Computed values

Ge vacancy near the relaxed Si0.25Ge0.75(001)/SiO2 interface, at a depth of 3.3 Å in the Si0.25Ge0.75 from interface 2, with 3 Ge + 1 Si as nearest neighbors | r²SCAN (remark: one site in one model; a metastable level in HSE06; the defect moves or rebonds away from this site; its rebonding leaves an atom further out short of a bond; not converged with the cell's size; the same calculation in HSE06 missed its lab check) | trap energy E_T − E_V for the -3/-4 transition, with respect to the Si0.25Ge0.75 valence band: 0.32 eV
InGaZnO4 in P2/m, W on Ga's site, Ga and Zn ordered in rows, charge +2, spin 1/2, about Cs symmetry, nucleus: Zn with 4 O at 1.92 to 2.06 Å, 3.3 Å from the atom with the most spin, mean of 2 alike | r2SCAN on HSE06 geometries (remark: sensitive to the k-mesh; the isotropic part lacks core polarization) | ⁶⁷Zn isotropic hyperfine interaction A_iso: 0.99 MHz | Zn-67 anisotropic HFCC A_dip (A∥ = A_iso + 2A_dip): 0.09 MHz
amorphous oxide of Ga and Zn in the atomic ratio 2:1, Ga atom (neighbours O at 1.83, 1.84 and 1.89 Å; H at 1.55 Å; nearest metal Ga at 2.88 Å; 1.55 Å from the defect) at interstitial H (charge -1; as H on metal; nearest metals Ga at 1.5 Å, Ga at 2.5 Å, Ga at 2.8 Å, Ga at 3.0 Å and Ga at 3.1 Å) | HSE06 on r2SCAN geometries (remark: such values missed their lab check; a learned potential made the glass; usually not the lowest form at this charge; the sign means little, as η is near 1) | ⁷¹Ga quadrupolar coupling constant C_Q: 15.8 MHz | η_Q: 0.99
O interstitial near the Al2SiO5/GaN(0001) interface, 3.1 Å into the amorphous Al2SiO5 from interface 2, the N face, (000-1), of GaN against Al2SiO5, bonded to 1 Al + 1 O at charge +1, bonded to 1 Al + 1 Si at charge -2, Fermi level at the VBM of GaN, against O2 molecules | r²SCAN (remark: one site in one model; includes a wider rearrangement of the stack; the defect moves or rebonds away from this site; not checked against measurements) | defect formation energy E_f for q = -2: 3.08 eV
amorphous phase of In-Ga-Zn-O with 2:3:1 cation stoichiometry, Zn atom (with a share of the trapped electrons; neighbours O at 2.04, 2.05 and 2.29 Å; nearest metal Ga at 2.54 Å; 1.56 Å from the defect) at an O vacancy with one H 2.5 Å away (charge -1; as H on metal; the missing O was bonded to 2 Ga and 1 Zn; the metals nearest to the vacant site are Ga at 1.4 Å, Zn at 1.6 Å, Ga at 2.9 Å, Ga at 3.4 Å and Zn at 3.4 Å) | LAK on r2SCAN geometries (remark: such values missed their lab check; a learned potential made the glass; metals trap two of the electrons, and in HSE06 such forms are almost never as stable as charge +1) | ⁶⁷Zn C_Q: 23.5 MHz | η_Q: 0.38
cubic Sc2O3 in Ia-3, no. 206, point defect W_i, each chemical potential set to the energy per atom of the pure element | rev-vdW-DF2 with HSE06 band edges (remark: a lower state may be missing; not checked against measurements) | midgap formation energy: 4.92 eV | stable charge state q at midgap E_F: 1 e
C-type Y2O3, point defect Bi_Y, on Y bonded to 6 O at 2.28 Å on average, magnetization 1 μB per cell at charge -1 and 0 μB per cell at charge -2, not the lowest-energy form at charge -1 | HSE06 (remark: one charge is never the lowest (negative U); the host also self-traps holes; such values missed their lab check) | full width at half maximum of the emission band at 0 K for hole capture at charge -2: 0.44 eV
aqueous wet-etch step in which HF breaks the Si-Cl bond of Si(SiH3)3-Cl (a cluster model for silicon previously etched with a halogen), 1 further explicit water, etchant at 1 mol/L, associative path | ωB97M-V/SMD//B3LYP-D4 (remark: this method missed its lab check) | ΔE_elec of the reactant complex vs. separated reactants: -14.6 kJ mol⁻¹ | electronic energy of the first transition structure (Si–F formation accompanied by H transfer) measured from the reactants at infinite separation: -5.9 kJ mol⁻¹ | ΔE_elec of the intermediate (adduct) vs. separated reactants: -10.8 kJ mol⁻¹ | electronic energy of the product complex relative to the isolated reactants: -26.5 kJ mol⁻¹
Mn substituting for Cu at the Σ5 (210)[001] symmetric tilt grain boundary in fcc Cu, one Mn atom per 0.14 nm² of boundary, pulled along its normal at 0 K with the lateral lattice held, 30-site bicrystal 3.6 Å across at its narrowest with boundaries 12 Å apart, strain counted from the clean bicrystal's length, tension positive | RPBE | σ_n at ε = 0%: -2.6 GPa | σ_n at ε = 3%: 1.8 GPa | σ_n at ε = 6%: 5.5 GPa | σ_n at ε = 9%: 8.6 GPa | σ_n at ε = 12%: 11.1 GPa | σ_n at ε = 15%: 13.0 GPa
Si(001)–Si4O5N2 interface, Si atom (bonded to 1 N at 1.74 Å and 3 Si at 2.34 to 2.51 Å; bonded to the added N; 1.1 Å into the Si from the interface) at an O vacancy with added NH (charge 0; 0.2 Å into the amorphous Si4O5N2 from the interface) in a stack | r2SCAN ΔSCF on HSE06 geometries (remark: atoms' shifts narrowly missed their lab check; one small model of the interface; the frozen core made Si's shifts 12% too large in test molecules) | XPS binding-energy shift of Si 2p from the same atom's defect-free value: -0.42 eV
V_O + F near the interface of a-ZrO2 on a-Al2O3, depth in a-Al2O3 = 1.9 Å, relative to interface 1 | HSE06 (remark: one site in one model) | net magnetic moment (spin only) in charge state +1: 0.00 μB | closest-neighbor bond length of the F atom, to Al, charge state +1: 1.752 Å | net atomic charge on the F atom from IAO population analysis, charge state +1: -0.48 e
ordered Hf0.5Zr0.5O2 in Pc, no. 7, point defect N_i, M_tot = 1 μ_B at q = -2, M_tot = 0 μ_B at q = -3 | DD-r2SCAN + one-dimensional multiphonon theory with HSE06 coupling (remark: one charge is never the lowest (negative U); the same atoms are lower as another defect; such values missed their lab check badly, and real capture can be far faster) | direct multiphonon-emission cross section for conduction-band electron capture at 300 K, q = -2: 7.5e-23 cm²
amorphous oxide of In and Zn in the atomic ratio 2:1, O atom (bonded to 1 In and 3 Zn; 3.87 Å from the defect) at interstitial H (charge -1; as a hydroxyl; nearest metals Zn at 2.5 Å, In at 2.5 Å, Zn at 2.5 Å, In at 2.9 Å and Zn at 3.1 Å) | LAK on r2SCAN geometries (remark: such values missed their lab check; a learned potential made the glass; it may ionize in a larger cell; metals trap two of the electrons, and in HSE06 such forms are almost never as stable as charge +1) | ¹⁷O NMR quadrupolar coupling parameter C_Q: 1.82 MHz
ZrB2 in P6/mmm, dissolved Nb, rich limits set by the pure elements or spontaneous vacancies, ignoring other compounds | RPBE on r2SCAN geometries (remark: the same calculation in r2SCAN missed its lab check; may not be converged with the cell's size; this route is in doubt) | Q (V_Zr mechanism, equilibrium, Zr-rich, from the most stable site): 11.18 eV | equilibrium E_a for Zr-vacancy-assisted diffusion from the ground-state site, B-rich: 8.20 eV
amorphous phase of In-Ga-Zn-O with 1:2:1 cation stoichiometry, O atom (bonded to 3 In; to 3 In and 1 Zn without the defect; 3.51 Å from the defect) at an O vacancy holding one H (charge +1; as H on metal; the missing O was bonded to 2 Ga and 1 Zn; nearest metals Ga at 1.7 Å, Zn at 2.2 Å, Ga at 2.9 Å, Ga at 3.0 Å and Zn at 3.3 Å) | r²SCAN (remark: not checked against measurements; a learned potential made the glass; includes a lasting rearrangement of the glass; without the cell's charged background, about 0.2 eV higher per unit of positive charge; with the core hole its sign may differ) | initial-state O 1s binding energy relative to the average for oxygen in the defect-free film: -0.38 eV | initial-state O 1s core-level binding energy shift relative to the same atom in the defect-free structure: -0.67 eV
GeSe in non-crystalline form, reaction Ge-Ge + HF → Ge-F + H-Ge of one molecule with one Ge-Ge bond, pre-reaction complex at a typical Ge–Ge site, d = 2.55 Å, attacked Ge coordinated by 2 Se and 2 Ge, leaving Ge by 3 Se and 1 Ge making 105°, 115° and 132° with the bond | r2SCAN+rVV10 (remark: a learned potential made the glass) | q_Bader(attacked Ge): 0.61 e | partial charge (Bader) on the leaving Ge: 0.79 e | AIM charge on the fluorine atom from the reactant molecule: -0.82 e | net atomic charge of the transferred H from Bader analysis: 0.68 e
gaseous [InI3]2, name: indium triiodide dimer | G0W0@ωB97X-D3(BJ)//ωB97X-D3(BJ) | ionization energy of occupied level 1, counted from the highest, degenerate levels grouped: 9.5 eV
wz-GaN:Mg,Sn with 4.17% Mg and 4.17% Sn as percentages of all cation sites, zero pressure, single Ga44Mg2Sn2N48 SQS realization, uniform (no nucleation or domain walls) switching through the layered hexagonal structure | LDA (remark: not checked against measurements) | ferroelectric switching barrier: 447.0 meV per formula unit | E_reversed − E_initial (dopants fixed in place): 0.9 meV per formula unit | half the switched polarization along c: 134.5 μC cm⁻²
amorphous oxide of In and Zn in the atomic ratio 1:5, Zn atom (bonded to 4 O; 3.59 Å from the defect) (the lower in shift of 2 such) at an O vacancy holding one H (charge +1; as H on metal; the missing O was bonded to 2 In and 2 Zn; nearest metals Zn at 2.0 Å, Zn at 2.0 Å, In at 2.2 Å, In at 2.9 Å and Zn at 3.2 Å) | r²SCAN (remark: not checked against measurements; a learned potential made the glass; without the cell's charged background, about 0.2 eV higher per unit of positive charge; with the core hole its sign may differ) | initial-state Zn 1s binding energy relative to the average for zinc in the defect-free film: -0.03 eV | initial-state Zn 1s core-level binding energy shift relative to the same atom in the defect-free structure: 0.08 eV
wurtzite GaN in P6_3mc, no. 186, point defect Nb_Ga, lowest-energy configuration for each charge state | HSEsol (remark: not checked against measurements) | (2+/+) defect level above the top of the valence band: 2.36 eV | d(E_T − E_V)/dp, +2/+1 level: -3 meV/GPa | d[E_C − ε(+2/+1)]/dP: 40 meV/GPa
amorphous In-Ga-Zn oxide (In:Ga:Zn = 2:1:1), In atom (bonded to 6 O; 3.84 Å from the defect) at an O vacancy with one H 2.6 Å away (charge -1; as H on metal; the missing O was bonded to 3 In; the metals nearest to the vacant site are In at 1.7 Å, In at 1.8 Å, In at 2.3 Å, In at 3.1 Å and Ga at 3.4 Å) | HSE06 on r2SCAN geometries (remark: such values missed their lab check, which had only other elements; a learned potential made the glass; it may ionize in a larger cell; metals trap two of the electrons, and in HSE06 such forms are almost never as stable as charge +1) | ¹¹⁵In nuclear quadrupole coupling constant (C_Q): 125 MHz
2H-WS2:Sb (P63/mmc, [Sb] = 7.7×10²⁰ cm⁻³, 2.08% of S sites), layered bulk, neutral dopants in a periodic supercell, undoped r2SCAN+rVV10 lattice parameters, without SOC | TASK on r2SCAN+rVV10 geometries (remark: not checked against measurements) | undoped-host energy of the conduction valley 0.25 of the way from K toward H, measured from the CBM: 0.022 eV | change in the conduction valley energy at 0.25 of the K→H path relative to the band edge due to doping: 0.062 eV
gaseous Al(allyl)3, name: tris(allyl)aluminium | CCSD(T)//ωB97X-D3(BJ) (remark: not checked against measurements) | VIE: 8.35 eV | adiabatic ionization energy (rearranged cation): 7.77 eV | adiabatic electron affinity (rearranged anion): 0.30 eV | vertical photodetachment energy of the anion in its rearranged form: 1.27 eV
the gas-phase ligand exchange SiHCl(CH2CH3)2 + Zn(C2H5)2 → SiH(CH2CH3)3 + Zn(C2H5)Cl | ωB97M-V//ωB97X-D3(BJ) | Eckart tunneling coefficient of the highest-lying transition state at 100 °C: 1 | Eckart tunneling coefficient of the highest-lying transition state at 200 °C: 1 | Eckart tunneling coefficient of the highest-lying transition state at 300 °C: 1 | Eckart tunneling coefficient of the highest-lying transition state at 400 °C: 1
SiCl2OC(CH3)(CHC(CH3)(O)) adsorption on Co/Si-terminated CoSi2(110) | optB88-vdW//rev-vdW-DF2 (remark: the same calculation in rev-vdW-DF2 missed its lab check) | formation energy with gas-phase CH4, H2O, SiH4, HCl and H2 molecules as reference: 0.73 eV
polar orthorhombic HfO2 in Pca2_1, no. 29, C_O-C_O complex, defect charge -2, O_3c and O_4c sites, C1 point symmetry | r²SCAN | d(C–C) at the defect: 1.533 Å | total spin magnetic moment: 0 μB
Ir in Fm-3m, kink in the A step (close-packed, with a square microfacet) on the (111) surface, unreconstructed, from the vicinal (659) surface with kinks 9.5 Å apart and terraces 8.9 Å wide, for the Ir atom with 8 neighbours within 3.25 Å | PBEsol | z − z_bulk (z along the outward normal of the vicinal surface): -0.12 Å | mean bond strain with respect to the bulk crystal: -1.4 % | mean energy of the filled d states (E_F set to zero): -3.04 eV
zinc-blende CdS in F-43m, no. 216, point defect Ag_i, under the most favourable growth conditions for the dopant, Δμ_Ag = 0 eV relative to the elemental phase | r2SCAN with HSE06 band edges (remark: a lower state may be missing; not checked against measurements) | formation energy (charge +1, Fermi level at VBM): -0.35 eV | midgap formation energy: 0.70 eV
reaction CCHCHCHC* → CHCHCHC* + C* on Ru/Si-terminated CsCl-type RuSi(110) precovered with 14.4 Si per nm², surface cell area 0.97 nm² | harmonic transition-state theory on r2SCAN+rVV10//rev-vdW-DF2 (remark: the same calculation in rev-vdW-DF2 missed its lab check on clean surfaces' barriers; the surface itself rearranges; the barrier may be too high, as the path starts above the reactants' lowest state; the layer rearranges into a higher form than its reference, and a lower one may exist) | decadic logarithm of the forward rate coefficient in s⁻¹ at 200 °C: -4.9 | decadic logarithm of the forward rate coefficient in s⁻¹ at 300 °C: -1.8 | decadic logarithm of the forward rate coefficient in s⁻¹ at 400 °C: 0.4 | base-10 logarithm of the per-site reverse rate constant in s⁻¹ at 300 °C and unit coverages: 4.0
P21/c monoclinic Hf0.5Zr0.5O2 with cation-site La (3.12%) and anion-site F (1.56%), unstressed, disorder represented by a single Zr16Hf15LaO63F quasirandom cell | r2SCAN+rVV10 (remark: not checked against measurements) | ΔE relative to the polar Pca2_1 phase: -31.0 meV per formula unit
ligand-release step Mo((CH3)3CN)2(N(CH3)2)2_ads → Mo((CH3)3CN)(N(CH3)2)2_ads + (CH3)3CN_ads on O-precovered Mo(321) (7.8 O per nm²), surface cell area 1.67 nm² | RPBE//rev-vdW-DF2 (remark: the clean surface's value is doubtful) | ΔE_TS relative to the clean surface (gas-phase reference for both): 1.88 eV
(101) surface of α-cristobalite SiO2 bearing 2.4 trimethylsiloxy and 2.4 OH groups per square nanometer, Cl atom (in Cl2OS; bonded to S; Cl-S 2.43 Å) of reacted SOCl2 (turned into CH3Cl2OS (with CH3 from the slab, on Si)), θ = 0.61 nm⁻² | r2SCAN ΔSCF on r2SCAN+rVV10 geometries (remark: its lab check passed, but had no case like this; one of several forms of this termination; other products may be lower) | E_B(Cl 2p3/2) (adsorbate-free surface E_vac = 0, calibrated to one experimental line): 201.98 eV